DFT results

With RPBE on rescaled r²SCAN geometries, we obtain for a suspended (111)-oriented film, 1.24 nm in thickness, of nickel disilicide (NiSi2) (Fm-3m) (12 atomic planes, both sides ending in Si 0.78 Å above the adjacent Ni plane as cut, ordered Cl overlayer adsorbed on the upper side at 8 atoms nm⁻², current in the [10-1] direction at 300 K) (remark: not checked against measurements) a ballistic conductance per unit width of 7.28 G₀/nm, a ballistic conductance normalised to cross-sectional area of 0.446 ×10¹⁵ S/m², a conductance per unit cross section relative to bulk in the ballistic limit of 0.749, a ratio of electrical conductivity to that of the bulk for a common constant relaxation time of 0.631 and a fraction of the adsorbate-free film's ballistic conductance along the same lattice direction of 0.827.
Calculations on a suspended (010)-oriented film, 1.17 nm in thickness, of nickel monosilicide (NiSi) (Pnma) (7 layers of atoms, upper face decorated with ordered fluorine adatoms (3.5 nm⁻²), J ∥ [001], T = 300 K) with PBEsol on rescaled r²SCAN geometries (remark: not checked against measurements) yield a ballistic conductance per unit width of 6.25 G₀/nm, a ballistic conductance normalised to cross-sectional area of 0.415 ×10¹⁵ S/m², a conductance per unit cross section relative to bulk in the ballistic limit of 0.812, a ratio of electrical conductivity to that of the bulk for a common constant relaxation time of 0.479 and a fraction of the adsorbate-free film's ballistic conductance along the same lattice direction of 0.909.
With PBEsol on rescaled r²SCAN geometries, we obtain for a suspended (110)-oriented film, 1.81 nm in thickness, of moly disilicide (MoSi2) (I4/mmm) (8 ML, T = 300 K, I ∥ [1-1-1]) (remark: not checked against measurements) a ballistic Landauer conductance per unit width at μ − EF = -0.2 eV of 5.82 G₀/nm, a ballistic Landauer conductance per unit width at μ − EF = -0.1 eV of 5.08 G₀/nm, a ballistic Landauer conductance per unit width at μ − EF = +0.1 eV of 7.47 G₀/nm and a ballistic Landauer conductance per unit width at μ − EF = +0.2 eV of 7.15 G₀/nm.
Calculations on a suspended (100)-oriented film, 0.75 nm in thickness, of ruthenium monoaluminide (RuAl) (Pm-3m) (5 atomic layers thick, Al-terminated top and bottom, current in the [010] direction at 300 K) with r²SCAN (remark: not checked against measurements) yield a ballistic Landauer conductance per unit width at μ − EF = -0.2 eV of 5.81 G₀/nm, a ballistic Landauer conductance per unit width at μ − EF = -0.1 eV of 5.10 G₀/nm, a ballistic Landauer conductance per unit width at μ − EF = +0.1 eV of 4.57 G₀/nm and a ballistic Landauer conductance per unit width at μ − EF = +0.2 eV of 4.40 G₀/nm.
Calculations on a suspended (100)-oriented film, 0.71 nm in thickness, of cobalt disilicide (CoSi2) (Fm-3m) (conduction along [001] at 300 K, ordered array of 7.1 oxygen adatoms per nm² on the upper face of 5 atomic layers ending in silicon on both sides) with RPBE on rescaled r²SCAN geometries (remark: not checked against measurements) yield a ballistic conductance per unit width of 5.88 G₀/nm, a ballistic conductance normalised to cross-sectional area of 0.635 ×10¹⁵ S/m², a conductance per unit cross section relative to bulk in the ballistic limit of 0.806, a ratio of electrical conductivity to that of the bulk for a common constant relaxation time of 0.485 and a fraction of the adsorbate-free film's ballistic conductance along the same lattice direction of 0.854.
With r²SCAN, we obtain for a free-standing 1.69 nm thick (111) film of PtAl (P213) (24 atomic layers, unlike faces with the top one Pt-terminated and cut 0.87 Å above the next Al layer, 300 K, current along [10-1]) (remark: not checked against measurements) a ballistic conductance per unit width of 4.17 G₀/nm, a ballistic conductance normalised to cross-sectional area of 0.191 ×10¹⁵ S/m², a conductance per unit cross section relative to bulk in the ballistic limit of 0.977 and a ratio of electrical conductivity to that of the bulk for a common constant relaxation time of 0.505.
Calculations on a suspended (111)-oriented film, 3.11 nm in thickness, of iridium (Ir) (Fm-3m) (14 ML, T = 300 K, I ∥ [1-21]) with RPBE on rescaled r²SCAN geometries (remark: not checked against measurements) yield a ballistic conductance per unit width of 67.3 G₀/nm, a ballistic conductance normalised to cross-sectional area of 1.66 ×10¹⁵ S/m², a conductance per unit cross section relative to bulk in the ballistic limit of 0.840 and a ratio of electrical conductivity to that of the bulk for a common constant relaxation time of 0.732.
Calculations on a suspended (0001)-oriented film, 1.39 nm in thickness, of cobalt metal (Co) (P6_3/mmc) (7 ML, T = 300 K, I ∥ [11-20]) with GGA-PBEsol (remark: not checked against measurements) yield a ballistic Landauer conductance per unit width at μ − EF = -0.2 eV of 21.0 G₀/nm, a ballistic Landauer conductance per unit width at μ − EF = -0.1 eV of 21.1 G₀/nm, a ballistic Landauer conductance per unit width at μ − EF = +0.1 eV of 20.5 G₀/nm and a ballistic Landauer conductance per unit width at μ − EF = +0.2 eV of 22.2 G₀/nm.
Calculations on a suspended (100)-oriented film, 0.72 nm in thickness, of nickel monoaluminide (NiAl) (Pm-3m) (conduction along [010] at 300 K, ordered array of 6.1 hydrogen adatoms per nm² on the upper face of 5 atomic layers ending in aluminum on both sides) with PBEsol on rescaled r²SCAN geometries (remark: not checked against measurements) yield a ballistic conductance per unit width of 7.39 G₀/nm, a ballistic conductance normalised to cross-sectional area of 0.800 ×10¹⁵ S/m², a conductance per unit cross section relative to bulk in the ballistic limit of 0.804 and a ratio of electrical conductivity to that of the bulk for a common constant relaxation time of 0.871.
Calculations on a suspended (111)-oriented film, 1.89 nm in thickness, of scandium trialuminide (Al3Sc) (Pm-3m) (8 layers of atoms, upper face decorated with ordered fluorine adatoms (3.5 nm⁻²), J ∥ [1-21], T = 300 K) with PBEsol on rescaled r²SCAN geometries (remark: not checked against measurements) yield a ballistic Landauer conductance per unit width at μ − EF = -0.2 eV of 8.75 G₀/nm, a ballistic Landauer conductance per unit width at μ − EF = -0.1 eV of 7.96 G₀/nm, a ballistic Landauer conductance per unit width at μ − EF = +0.1 eV of 8.27 G₀/nm and a ballistic Landauer conductance per unit width at μ − EF = +0.2 eV of 8.37 G₀/nm.
Calculations on a free-standing 0.51 nm thick (111) film of CoSi (P213) (8 atomic layers, unlike faces with the top one Co-terminated and cut 0.71 Å above the next Si layer, 300 K, current along [10-1]) with PBEsol on rescaled r²SCAN geometries (remark: not checked against measurements; a lower magnetic state may have been missed; functionals differ widely on its moments) yield a ballistic Landauer conductance per unit width at μ − EF = -0.2 eV of 1.80 G₀/nm, a ballistic Landauer conductance per unit width at μ − EF = -0.1 eV of 2.23 G₀/nm, a ballistic Landauer conductance per unit width at μ − EF = +0.1 eV of 2.40 G₀/nm and a ballistic Landauer conductance per unit width at μ − EF = +0.2 eV of 2.17 G₀/nm.
Calculations on a free-standing 1.15 nm thick (111) film of Al (Fm-3m) (5 atomic layers, with 7.3 H atoms/nm² adsorbed in an ordered layer on the top face, 300 K, current along [1-21]) with r²SCAN (remark: not checked against measurements; the adsorbed layer is unstable against desorbing as molecules) yield a ballistic Landauer conductance per unit width at μ − EF = -0.2 eV of 14.9 G₀/nm, a ballistic Landauer conductance per unit width at μ − EF = -0.1 eV of 15.1 G₀/nm, a ballistic Landauer conductance per unit width at μ − EF = +0.1 eV of 14.5 G₀/nm and a ballistic Landauer conductance per unit width at μ − EF = +0.2 eV of 14.4 G₀/nm.
With r²SCAN, we obtain for a free-standing 1.76 nm thick (11-20) film of TaN (P-6m2) (12 atomic layers, 300 K, current along [0001]) (remark: not checked against measurements; magnetic here, unlike the bulk, perhaps spuriously) a ballistic conductance per unit width of 5.49 G₀/nm, a ballistic conductance normalised to cross-sectional area of 0.241 ×10¹⁵ S/m², a conductance per unit cross section relative to bulk in the ballistic limit of 10.2, a ratio of electrical conductivity to that of the bulk for a common constant relaxation time of 9.99 and a G↑/(G↑ + G↓) in the ballistic limit (↑ = majority spin) of 53 %.
Calculations on a suspended (111)-oriented film, 0.41 nm in thickness, of copper (Cu) (Fm-3m) (2 ML, T = 300 K, I ∥ [1-21]) with RPBE on rescaled r²SCAN geometries (remark: not checked against measurements) yield a ballistic conductance per unit width of 6.30 G₀/nm, a ballistic conductance normalised to cross-sectional area of 1.15 ×10¹⁵ S/m², a conductance per unit cross section relative to bulk in the ballistic limit of 1.07 and a ratio of electrical conductivity to that of the bulk for a common constant relaxation time of 1.08.
Calculations on a free-standing 0.73 nm thick (111) film of Mo (Im-3m) (8 atomic layers, 300 K, current along [1-21]) with PBEsol + non-self-consistent spin-orbit coupling on rescaled r²SCAN geometries (remark: not checked against measurements) yield a ballistic conductance per unit width of 6.98 G₀/nm, a ballistic conductance normalised to cross-sectional area of 0.748 ×10¹⁵ S/m², a conductance per unit cross section relative to bulk in the ballistic limit of 0.591 and a ratio of electrical conductivity to that of the bulk for a common constant relaxation time of 0.232.
Calculations on a suspended (110)-oriented film, 0.57 nm in thickness, of copper dialuminide (CuAl2) (I4/mcm) (5 atomic planes, both surfaces truncated at the Al plane 1.35 Å above the next Al plane, ordered array of 4.9 H adatoms per nm² on the upper surface, current in the [1-1-1] direction at 300 K) with r²SCAN (remark: not checked against measurements) yield a ballistic conductance per unit width of 6.15 G₀/nm, a ballistic conductance normalised to cross-sectional area of 0.843 ×10¹⁵ S/m², a conductance per unit cross section relative to bulk in the ballistic limit of 0.883, a ratio of electrical conductivity to that of the bulk for a common constant relaxation time of 0.558 and a fraction of the adsorbate-free film's ballistic conductance along the same lattice direction of 0.796.
Calculations on a suspended (110)-oriented film, 3.99 nm in thickness, of cobalt monoaluminide (CoAl) (Pm-3m) (20 ML, T = 300 K, I ∥ [1-10]) with r²SCAN on rescaled PBEsol geometries (remark: not checked against measurements) yield a ballistic Landauer conductance per unit width at μ − EF = -0.2 eV of 16.9 G₀/nm, a ballistic Landauer conductance per unit width at μ − EF = -0.1 eV of 17.3 G₀/nm, a ballistic Landauer conductance per unit width at μ − EF = +0.1 eV of 19.2 G₀/nm and a ballistic Landauer conductance per unit width at μ − EF = +0.2 eV of 24.5 G₀/nm.
Calculations on a suspended (110)-oriented film, 1.06 nm in thickness, of intermetallic IrAl (Pm-3m) (5 layers of atoms, upper face decorated with ordered hydrogen adatoms (7.9 nm⁻²), J ∥ [1-10], T = 300 K) with r²SCAN (remark: not checked against measurements) yield a ballistic Landauer conductance per unit width at μ − EF = -0.2 eV of 6.99 G₀/nm, a ballistic Landauer conductance per unit width at μ − EF = -0.1 eV of 6.31 G₀/nm, a ballistic Landauer conductance per unit width at μ − EF = +0.1 eV of 5.37 G₀/nm and a ballistic Landauer conductance per unit width at μ − EF = +0.2 eV of 5.12 G₀/nm.
Calculations on a suspended (100)-oriented film, 0.55 nm in thickness, of iridium monosilicide (IrSi) (Pnma) ([001] transport at 300 K, 6 atomic layers, two Si-terminated surfaces with an as-cut outer Si–Ir interlayer distance of 1.00 Å) with RPBE on rescaled r²SCAN geometries (remark: not checked against measurements) yield a ballistic Landauer conductance per unit width at μ − EF = -0.2 eV of 6.15 G₀/nm, a ballistic Landauer conductance per unit width at μ − EF = -0.1 eV of 4.40 G₀/nm, a ballistic Landauer conductance per unit width at μ − EF = +0.1 eV of 3.56 G₀/nm and a ballistic Landauer conductance per unit width at μ − EF = +0.2 eV of 6.18 G₀/nm.
Calculations on a suspended (100)-oriented film, 0.44 nm in thickness, of ruthenium monosilicide (RuSi) (Pm-3m) (3 atomic layers thick, Si-terminated top and bottom, current in the [011] direction at 300 K) with PBEsol + non-self-consistent spin-orbit coupling on rescaled r²SCAN geometries (remark: not checked against measurements) yield a ballistic Landauer conductance per unit width at μ − EF = -0.2 eV of 4.41 G₀/nm, a ballistic Landauer conductance per unit width at μ − EF = -0.1 eV of 4.61 G₀/nm, a ballistic Landauer conductance per unit width at μ − EF = +0.1 eV of 5.43 G₀/nm and a ballistic Landauer conductance per unit width at μ − EF = +0.2 eV of 6.02 G₀/nm.
With r²SCAN, we obtain for a free-standing 0.66 nm thick (0001) film of NbSi2 (P6222) (3 atomic layers, 300 K, current along [10-10]) (remark: not checked against measurements) a ballistic Landauer conductance per unit width at μ − EF = -0.2 eV of 4.99 G₀/nm, a ballistic Landauer conductance per unit width at μ − EF = -0.1 eV of 4.12 G₀/nm, a ballistic Landauer conductance per unit width at μ − EF = +0.1 eV of 4.76 G₀/nm and a ballistic Landauer conductance per unit width at μ − EF = +0.2 eV of 4.53 G₀/nm.
Calculations on a suspended (0001)-oriented film, 4.12 nm in thickness, of tungsten monocarbide (WC) (P-6m2) (29 atomic layers thick, W-terminated top and bottom, current in the [1-100] direction at 300 K) with PBEsol on rescaled r²SCAN geometries (remark: not checked against measurements) yield a ballistic conductance per unit width of 17.8 G₀/nm, a ballistic conductance normalised to cross-sectional area of 0.336 ×10¹⁵ S/m², a conductance per unit cross section relative to bulk in the ballistic limit of 1.11 and a ratio of electrical conductivity to that of the bulk for a common constant relaxation time of 1.09.
Calculations on a suspended (100)-oriented film, 3.1 nm in thickness, of gold (Au) (Fm-3m) (15 ML, T = 300 K, I ∥ [001]) with RPBE on rescaled r²SCAN geometries (remark: not checked against measurements) yield a ballistic conductance per unit width of 33.3 G₀/nm, a ballistic conductance normalised to cross-sectional area of 0.819 ×10¹⁵ S/m², a conductance per unit cross section relative to bulk in the ballistic limit of 0.977 and a ratio of electrical conductivity to that of the bulk for a common constant relaxation time of 0.949.
Calculations on a suspended (100)-oriented film, 1.33 nm in thickness, of metallic rhodium (Rh) (Fm-3m) (7 ML, T = 300 K, I ∥ [011]) with PBEsol on rescaled r²SCAN geometries (remark: not checked against measurements) yield a ballistic Landauer conductance per unit width at μ − EF = -0.2 eV of 32.6 G₀/nm, a ballistic Landauer conductance per unit width at μ − EF = -0.1 eV of 31.4 G₀/nm, a ballistic Landauer conductance per unit width at μ − EF = +0.1 eV of 31.2 G₀/nm and a ballistic Landauer conductance per unit width at μ − EF = +0.2 eV of 32.0 G₀/nm.
With r²SCAN, we obtain for a free-standing 1.41 nm thick (10-10) film of Ru (P63/mmc) (12 atomic layers, both faces Ru-terminated and cut 0.78 Å above the next layer, 300 K, current along [0001]) (remark: not checked against measurements; magnetic here, unlike the bulk, perhaps spuriously; functionals differ widely on its moments) a ballistic Landauer conductance per unit width at μ − EF = -0.2 eV of 20.7 G₀/nm, a ballistic Landauer conductance per unit width at μ − EF = -0.1 eV of 20.0 G₀/nm, a ballistic Landauer conductance per unit width at μ − EF = +0.1 eV of 19.3 G₀/nm and a ballistic Landauer conductance per unit width at μ − EF = +0.2 eV of 19.9 G₀/nm.
With r²SCAN, we obtain for a suspended (100)-oriented film, 1.91 nm in thickness, of titanium mononitride (TiN) (Fm-3m) (9 ML, T = 300 K, I ∥ [011]) (remark: not checked against measurements) a ballistic conductance per unit width of 29.5 G₀/nm, a ballistic conductance normalised to cross-sectional area of 1.20 ×10¹⁵ S/m², a conductance per unit cross section relative to bulk in the ballistic limit of 0.955 and a ratio of electrical conductivity to that of the bulk for a common constant relaxation time of 0.930.
With r²SCAN on rescaled PBEsol geometries, we obtain for a suspended (111)-oriented film, 2.26 nm in thickness, of platinum (Pt) (Fm-3m) (10 ML, T = 300 K, I ∥ [10-1]) (remark: not checked against measurements) a ballistic conductance per unit width of 53.7 G₀/nm, a ballistic conductance normalised to cross-sectional area of 1.83 ×10¹⁵ S/m², a conductance per unit cross section relative to bulk in the ballistic limit of 0.899 and a ratio of electrical conductivity to that of the bulk for a common constant relaxation time of 0.730.
Calculations on a free-standing 0.68 nm thick (110) film of WSi2 (I4/mmm) (3 atomic layers, 300 K, current along [1-10]) with r²SCAN (remark: not checked against measurements) yield a ballistic conductance per unit width of 7.00 G₀/nm, a ballistic conductance normalised to cross-sectional area of 0.795 ×10¹⁵ S/m², a conductance per unit cross section relative to bulk in the ballistic limit of 6.07 and a ratio of electrical conductivity to that of the bulk for a common constant relaxation time of 3.62.
Calculations on a free-standing 0.64 nm thick (001) film of TiSi2 (Fddd) (with a the shortest axis and c the longest, 3 atomic layers, 300 K, current along [1-10]) with RPBE on rescaled r²SCAN geometries (remark: not checked against measurements) yield a ballistic Landauer conductance per unit width at μ − EF = -0.2 eV of 4.42 G₀/nm, a ballistic Landauer conductance per unit width at μ − EF = -0.1 eV of 4.40 G₀/nm, a ballistic Landauer conductance per unit width at μ − EF = +0.1 eV of 5.22 G₀/nm and a ballistic Landauer conductance per unit width at μ − EF = +0.2 eV of 5.14 G₀/nm.
Calculations on a suspended (100)-oriented film, 1.83 nm in thickness, of zirconium mononitride (ZrN) (Fm-3m) (8 ML, T = 300 K, I ∥ [001]) with PBEsol on rescaled r²SCAN geometries (remark: not checked against measurements) yield a ballistic Landauer conductance per unit width at μ − EF = -0.2 eV of 21.7 G₀/nm, a ballistic Landauer conductance per unit width at μ − EF = -0.1 eV of 22.1 G₀/nm, a ballistic Landauer conductance per unit width at μ − EF = +0.1 eV of 22.8 G₀/nm and a ballistic Landauer conductance per unit width at μ − EF = +0.2 eV of 23.8 G₀/nm.
Calculations on a suspended (0001)-oriented film, 0.55 nm in thickness, of dipalladium silicide (Pd2Si) (P-62m) (atomic layers: 3, termination: Pd/Si on both faces, cut 1.75 Å above the next Pd/Si layer, temperature: 300 K, transport direction: [1-100]) with PBEsol + non-self-consistent spin-orbit coupling on rescaled r²SCAN geometries (remark: not checked against measurements) yield a ballistic Landauer conductance per unit width at μ − EF = -0.2 eV of 2.57 G₀/nm, a ballistic Landauer conductance per unit width at μ − EF = -0.1 eV of 3.24 G₀/nm, a ballistic Landauer conductance per unit width at μ − EF = +0.1 eV of 6.36 G₀/nm and a ballistic Landauer conductance per unit width at μ − EF = +0.2 eV of 6.20 G₀/nm.
With PBEsol on rescaled r²SCAN geometries, we obtain for a suspended (100)-oriented film, 0.41 nm in thickness, of elemental silver (Ag) (Fm-3m) (2 ML, T = 300 K, I ∥ [011]) (remark: not checked against measurements) a ballistic Landauer conductance per unit width at μ − EF = -0.2 eV of 5.19 G₀/nm, a ballistic Landauer conductance per unit width at μ − EF = -0.1 eV of 5.31 G₀/nm, a ballistic Landauer conductance per unit width at μ − EF = +0.1 eV of 5.52 G₀/nm and a ballistic Landauer conductance per unit width at μ − EF = +0.2 eV of 5.62 G₀/nm.